r²SCAN+rVV10 on rescaled r²SCAN geometries run on TaC (tantalum carbide) [Fm-3m], V_C–He complex (remark: not checked against measurements) finished: log₁₀(N_vac/N_host) for a trapped He fraction of 0.5 at T = 100 °C = -29.5, log₁₀(N_vac/N_host) for a trapped He fraction of 0.5 at T = 400 °C = -17.0, log₁₀(N_vac/N_host) for a trapped He fraction of 0.5 at T = 800 °C = -11.3
r²SCAN on HSE06 geometries run on cubic diamond (carbon), B_C–Si_C pair, charge 0, spin 1/2, about C3v symmetry, nucleus: C with 4 C at 1.53 to 1.54 Å, 4.8 Å from the atom with the most spin, mean of 3 alike finished: atomic spin population (Voronoi partitioning) = 0.007 electrons
HSE06 ΔSCF on r²SCAN+rVV10 geometries run on TMS-functionalized α-cristobalite SiO₂(101) with 2.4 O-TMS and 2.4 OH per nm², Si atom (in a molecule with no bond to the surface; bonded to 4 O) of intact adsorbed Si(OEt)4, coverage 0.61 per nm² (remark: its lab check passed, but had no case like this; one of several forms of this termination) finished: EB(Si 2p3/2) (adsorbate-free surface E_vac = 0, calibrated to one experimental line) = 107.34 eV, Si 2p3/2 binding energy shift relative to the substrate peak = -0.53 eV
HSE06 on r²SCAN geometries run on amorphous InGaZnO4 of low density (5.53 g/cm³), O atom (bonded to 1 In, 1 Ga and 2 Zn; 3.28 Å from the defect) at an O vacancy with one H 2.7 Å away (charge -1; as H on metal; the missing O was bonded to 2 In and 1 Zn; the metals nearest to the vacant site are Zn at 1.7 Å, In at 1.7 Å, In at 2.3 Å, Zn at 3.2 Å and In at 3.3 Å) (remark: such values missed their lab check; a learned potential made the glass; metals trap two of the electrons, and in HSE06 such forms are almost never as stable as charge +1) finished: ¹⁷O QCC (C_Q) = 2.45 MHz
r²SCAN+rVV10//rev-vdW-DF2 run on reaction of adsorbed Hf(NH)F to give adsorbed Hf(HF)N on a slab of HfN(100) terminated by Hf/N (remark: the same calculation in rev-vdW-DF2 missed its lab check; probably too high; no saddle, and the path may rise further; a reactant or product has no intact minimum) finished: forward barrier on the proposed reaction coordinate, measured from the adsorbed reactant = 3.23 eV
r²SCAN-D4//ωB97X-D3(BJ) run on bimolecular gas-phase exchange PtH(CH₃)(CO)₂ + AlH₃ → PtH₂(CO)₂ + AlH₂(CH₃) (remark: not checked against measurements) finished: ΔrH(298 K) = -53.7 kJ mol⁻¹
DFT (PBEsol) run on in-plane diffusion of the F interstitial within the (011) twin boundary in C54 TiSi₂, with a the shortest axis and c the longest (remark: not checked against measurements; some host atoms leave their sites in the lowest form) finished: segregation energy referenced to the identical defect in bulk TiSi₂ (negative values favor segregation) = -1.19 eV
r2SCAN meta-GGA run on a-InZnO (In:Zn = 1:2), O atom (bonded to 1 In and 3 Zn; 3.35 Å from the defect) at interstitial H (charge +1; as a hydroxyl; nearest metals Zn at 2.4 Å, Zn at 2.4 Å, Zn at 2.5 Å, Zn at 2.6 Å and In at 2.8 Å) (remark: such values missed their lab check; a learned potential made the glass; the sign means little, as η is near 1) finished: ¹⁷O QCC (C_Q) = -2.10 MHz, quadrupolar asymmetry parameter ηQ = 0.99